Computed values

Task: estimate the PBE0-D3(BJ) result for gaseous Ti(NMe2)4(SMe2).
Answer: shortest Ti-N distance (centre to ligand) 1.890 Å, longest Ti-N distance (centre to ligand) 1.923 Å, Ti-S distance (centre to ligand) 4.396 Å, intrinsic atomic orbital charge on the central Ti 1.32 e and Bader charge on the central Ti 2.12 e

Task: estimate the PBE0-D3(BJ) result for gaseous Ti(NMe2)3(hfac) (hfac: hexafluoroacetylacetonato).
Answer: shortest Ti-N distance (centre to ligand) 1.871 Å, longest Ti-N distance (centre to ligand) 1.901 Å, shortest Ti-O distance (centre to ligand) 2.091 Å, longest Ti-O distance (centre to ligand) 2.166 Å, intrinsic atomic orbital charge on the central Ti 1.34 e and Bader charge on the central Ti 2.15 e